hexagonal LaCl3, under biaxial strain of -2.4% in the (0001) plane by DFT (PBE) → static dielectric constant κ 10 [experimental value: unstrained LaCl3 (hexagonal, P63/m): static permittivity = 8.45 (single crystal, in the basal plane, 293 K, IR reststrahlen reflection fit)]